DFT results

HSE06 gives a complex of nitrogen-site phosphorus and nitrogen-site phosphorus in wurtzite gallium(III) nitride (charge +1, spin 1/2, about Cs symmetry, nucleus: Ga with 4 N at 1.94 to 1.96 Å, 3.3 Å from the atom with the most spin, mean of 2 alike) (remark: this charge is never the stable one; the isotropic part lacks core polarization) a ⁶⁹Ga principal hyperfine coupling constant (smallest in magnitude) of -7.12 MHz, an intermediate-magnitude principal value of the ⁶⁹Ga hyperfine tensor of -9.58 MHz and a principal value of A(⁶⁹Ga) with the greatest magnitude of -10.1 MHz.

HSE06 gives Li on Ga's site next to Sn on Ga's site in β-Ga2O3 (C2/m) (charge +1, spin 1, on the Ga site with 4 O at a mean 1.84 Å and the Ga site with 6 O at a mean 2.00 Å, about Cs symmetry, nucleus: Ga with 4 O at 1.82 to 1.86 Å, 3.3 Å from the atom with the most spin) (remark: the isotropic part lacks core polarization) a ⁶⁹Ga principal hyperfine coupling constant (smallest in magnitude) of -14.0 MHz, an intermediate-magnitude principal value of the ⁶⁹Ga hyperfine tensor of -15.2 MHz and a principal value of A(⁶⁹Ga) with the greatest magnitude of -15.2 MHz.